Within r2SCAN + a Boltzmann size-effect model, CrB-type HfAl (single-crystalline, (011) top surface, I ∥ [100], specularity parameter p = 0 at all surfaces) (remark: not checked against measurements; its bulk resistivity comes from a calculation that missed its lab check) is found to have a square-wire resistivity at 295 K (5 nm wide) of 22.1 μΩ cm, a square-wire resistivity at 295 K (10 nm wide) of 18.0 μΩ cm and a square-wire resistivity at 295 K (20 nm wide) of 16.0 μΩ cm. InGaZnO4 (R3m) with Zr on 25% of the Ga sites (3.1×10²¹ cm⁻³) (crystal with Ga and Zn in separate layers, periodic array of neutral dopants, at the undoped r2SCAN lattice, no spin-orbit coupling) was studied in TASK on r2SCAN geometries (remark: the same calculation in HSE06 missed its lab check), where its rise of the absorption edge (undoped host with as many electrons in rigid bands) equals 1.906 eV, its optical effective mass (undoped host with as many electrons in rigid bands) equals 0.655 m_e and its unscreened plasma energy (undoped host with as many electrons in rigid bands) equals 2.54 eV. Within r2SCAN+rVV10, wurtzite ZnO with Sr on 4.17% of the cation sites (stress-free, one quasi-random Zn46Sr2O48 cell) is found to have an effective coordination number of Zn of 4.0, a mean bond length of Zn of 1.970 Å, an effective coordination number of Sr of 4.0, a mean bond length of Sr of 2.331 Å, an effective coordination number of O of 3.9 and a mean bond length of O of 1.973 Å. the fcc Rh(111) / 11 atomic planes of Ta-terminated rock-salt TaN(111) / fcc Rh(111) junction (listed from the bottom up, matched at 4:3:4 surface cells, strained by up to 0.1%, each crystal's close-packed rows turned from the last one's by 30° then 30°, the two leads twinned) was studied in RPBE (remark: the same calculation in r2SCAN missed its lab check; an idealized interface; a lower structure may exist), where its work of adhesion (between the TaN and the upper Rh) equals 5.13 J/m². A Zr atom (bonded to 7 O at 2.04 to 2.33 Å; 6.4 Å into the orthorhombic Hf0.5Zr0.5O2 from the interface) in a stack of orthorhombic Hf0.5Zr0.5O2(100) on amorphous Al2O3 was studied in r2SCAN ΔSCF on HSE06 geometries (remark: atoms' shifts narrowly missed their lab check; one small model of the interface; the alloy is an ordered stand-in), where its core-level Zr 3d binding-energy shift (relative to the mean line inside the orthorhombic Hf0.5Zr0.5O2) equals 0.03 eV. the reaction of adsorbed cyclo[C(CHCH2)CHCHCHCH] with adsorbed O to adsorbed cyclo[C(CHCH)CHCHCHCH] and OH on Ni(111) was studied in rev-vdW-DF2 (remark: this method missed its lab check), where its activation barrier from the separately adsorbed reactants equals 1.21 eV. Off-center N on Al's site in Os2Al3 in I4/mmm (the 4e Al site) was studied in r2SCAN + defect scattering theory (remark: not checked against measurements; spin-orbit coupling would change it; another form has nearly the same energy), where its residual resistivity in the dilute limit (averaged over directions) equals 32.7 μΩ cm per at.%, its residual resistivity in the dilute limit (along a) equals 18.7 μΩ cm per at.% and its residual resistivity in the dilute limit (along c) equals 60.9 μΩ cm per at.%. the reaction acac* + H2O2* → Hacac* + OOH* on Ir(111) (Hacac: acetylacetone (enol), acac: acetylacetonate) was studied in harmonic transition-state theory on RPBE//rev-vdW-DF2 (remark: a lower minimum than the products' lies just after the saddle), where its log10 of the backward rate constant in s⁻¹ (300 °C, per site at unit coverages) equals 12.9. gaseous WOCl4(NCMe) (NCMe: acetonitrile) was studied in PBE0-D3(BJ), where its dipole moment equals 7.89 D, its HOMO energy equals -8.27 eV, its calculated HOMO-LUMO gap equals 4.11 eV, its zero-point energy equals 146.5 kJ/mol, its standard entropy at 298 K equals 498 J/(mol K) and its harmonic wavenumber of the strongest infrared band equals 367 cm-1. Substitutional nickel on the carbon site (NiC) in 4H-carborundum (2a site, 4-fold coordinated by Si, average neighbour distance 1.89 Å, with elemental reservoirs) was studied in rev-vdW-DF2 with HSE06 band edges (remark: not checked against measurements), where its formation energy with Fermi level in mid gap equals 4.58 eV and its most stable charge with Fermi level in mid gap equals 1 e. Substitutional carbon on the indium site (CIn) in indium monophosphide was studied in hybrid DFT (HSE06) (remark: a charge may not be stable; this method missed its lab check), where its lowest stable charge equals -1 e. The metal atom (of those within 4 Å) whose 1s level changes most at interstitial H (charge +1) in amorphous In-Ga-Zn oxide (In:Ga:Zn = 2:2:1) was studied in LAK on r2SCAN geometries (remark: such values missed their lab check; a learned potential made the glass; some sites include a lasting rearrangement of the glass), where its size of the quadrupole coupling C_Q of ⁶⁷Zn (mean over 10 sites where that is Zn) equals 23.5 MHz, its size of the quadrupole coupling C_Q of ⁶⁷Zn (lowest of 10 sites where that is Zn) equals 12.9 MHz, its size of the quadrupole coupling C_Q of ⁶⁷Zn (highest of 10 sites where that is Zn) equals 35.2 MHz, its scatter (1σ) of the size of the quadrupole coupling C_Q of ⁶⁷Zn (over 10 sites where that is Zn) equals 6.3 MHz, its size of the quadrupole coupling C_Q of ⁷¹Ga (mean over 11 sites where that is Ga) equals 21.7 MHz and its size of the quadrupole coupling C_Q of ⁷¹Ga (lowest of 11 sites where that is Ga) equals 12.7 MHz. Within DFT-PBEsol, the band of the bend of GeH bonded to three Ge (6 modes per cell) at the reacting site before the step O-H* + HfCl4 → O-HfCl3* + HCl on Ge(100)-(2×1) with 0.5 ML OH and 0.5 ML H (one of each on every dimer, OH all on one side of the row) (1.3 nm² supercell) (remark: not checked against measurements; rough, from few k-points) is found to have an infrared intensity (per cell, summed over both in-plane directions) of 3200 km/mol. Within ωB97M-V//ωB97X-D3(BJ), the gas-phase dissociative electron attachment e⁻ + MgH(OEt) → MgH + OEt⁻ (remark: not checked against measurements) is found to have a thermochemical threshold energy at 0 K of 2.59 eV. Within r2SCAN+rVV10, initially bare bixbyite Y2O3(111), after adsorbing 1.5 HCl per nm² (1.94 nm² cell) is found to have a shift of the vacuum level from the unmodified surface (against the potential deep in the slab) of 0.20 eV. Within rev-vdW-DF2, cyclo[C(CH2CH3)CH2CH2CH2CH] adsorbed on Rh(211) (remark: this method missed its lab check on binding energies) is found to have a harmonic free energy of adsorption at 10 Pa (200 °C) of -0.72 eV, a harmonic free energy of adsorption at 10 Pa (300 °C) of -0.44 eV and a harmonic free energy of adsorption at 10 Pa (400 °C) of -0.17 eV. gaseous SCl2 (name: sulfur dichloride) was studied in binary-encounter-Bethe (BEB) theory on Hartree-Fock orbitals with an ωB97M-V threshold (remark: not checked against measurements), where its total electron-impact ionization cross section at 10 eV equals 0.0739 Å², its total electron-impact ionization cross section at 12 eV equals 0.426 Å², its total electron-impact ionization cross section at 15 eV equals 1.34 Å², its total electron-impact ionization cross section at 20 eV equals 3.61 Å², its total electron-impact ionization cross section at 30 eV equals 6.67 Å² and its total electron-impact ionization cross section at 50 eV equals 9.08 Å². Within r2SCAN-D4/SMD//B3LYP-D4 with no outer waters and a literature proton hydration energy, the aqueous half-reaction [Cu(C6H4O2)(H2O)2] + e⁻ ⇌ [Cu(C6H5O2)(OH)]⁻ + H2O (ligand, in any protonation state: catecholate) (remark: the same calculation in ωB97M-V/SMD missed its lab check; the method's mean absolute error on like measurements is 0.26 V; a ligand is largely a radical, so the oxidation state is only formal) is found to have a standard reduction potential vs SHE of -0.04 V. polar orthorhombic (Pca21) ZrO2 with Lu on 3.12% of the cation sites and Nb on 3.12% of the cation sites (stress-free, one quasi-random Zr30LuNbO64 cell, uniform polarization reversal with the polar and spacer layers swapping roles) was studied in DFT (LDA) (remark: not checked against measurements), where its energy of the reversed state relative to the start, with the dopants left in place equals 0.0 meV per formula unit and its spontaneous polarization (half the charge switched along c) equals 56.5 μC/cm². Al adatom on bcc W(100), one per surface cell (surface cell area 161 Å²) was studied in PBEsol + spin-orbit coupling + Boltzmann transport (remark: the same calculation in r2SCAN missed its lab check; the bare face reconstructs in this cell), where its diffuseness 1 - p of electron scattering (share of drift momentum lost, 0 if specular) equals 0.613, its added resistivity times thickness per surface of a thick film equals 12.39 μΩ cm nm, its diffuse-scattering cross-section per defect equals 30.6 Å² and its rise in resistivity times thickness over the clean surface's, scaled to one defect per nm² equals 6.18 μΩ cm nm. Within ωB97M-V//ωB97X-D3(BJ), gaseous InMe(NCO) (name: (isocyanato)(methyl)indium) is found to have a In 5s share of the extra electron's orbital in the relaxed anion of 34 %, a In 5p share of the extra electron's orbital in the relaxed anion of 26 %, a C 2p share of the extra electron's orbital in the relaxed anion of 25 %, a share of the extra electron's orbital in the relaxed anion that lies outside the free atoms' occupied shells of 5 % and a root-mean-square radius of the extra electron's orbital in the relaxed anion of 2.2 Å. a pair of neutral Mg and Hg atoms in vacuum (lowest-lying electronic state obtained) was studied in scalar-relativistic r2SCAN, where its energy of the next electron configuration found above the lowest (0.25 Å apart) equals 0.97 eV, its energy of the next electron configuration found above the lowest (0.3 Å apart) equals 0.01 eV, its energy of the next electron configuration found above the lowest (0.35 Å apart) equals 0.54 eV, its energy of the next electron configuration found above the lowest (0.45 Å apart) equals 0.96 eV, its energy of the next electron configuration found above the lowest (0.5 Å apart) equals 0.45 eV and its energy of the next electron configuration found above the lowest (0.6 Å apart) equals 0.79 eV. Within r2SCAN+rVV10, a T-phase (P42/nmc) ZrO2 (110) film with 6 layers of metal ions and vacuum on both sides (indices referred to a 3.6 × 3.6 × 5.2 Å cell, 1 × (2 N substituting for 3 O) per 26 Å² surface cell on each side) (remark: not checked against measurements; it may have no barrier to the lower form; only metastable) is found to have a surface stress along the cell's 5.08 Å edge (positive if tensile) of -2.97 N/m, a surface stress perpendicular to the cell's 5.08 Å edge (positive if tensile) of 0.95 N/m and a magnitude of the shear surface stress along the cell's 5.08 Å edge of 0.30 N/m. a superlattice built from repeated rutile TiO2/SiO2 (101) bilayers (alternating 2 and 2 cation planes, zero stress, space group P21/c, ideal rutile axes) was studied in DFT-PBEsol (remark: not checked against measurements), where its lattice constant a equals 4.379 Å, its lattice constant b equals 4.382 Å, its lattice constant c equals 2.837 Å, its volume per formula unit equals 27.22 Å³ and its largest deviation of a cell angle from 90° equals 0.6 degrees.